Calculated properties

crystal; symmetry; functional; remark; mixing energy relative to InAl5Sb6 and InAl5As6 in the Pm structure [meV/atom]
InAl5Sb5As; Pm, No. 6; TPSS; doubtful: it includes the strain energy of another functional's geometry; 10.75
InAl5Sb2As4; Pm, No. 6; TPSS; doubtful: it includes the strain energy of another functional's geometry; 35.98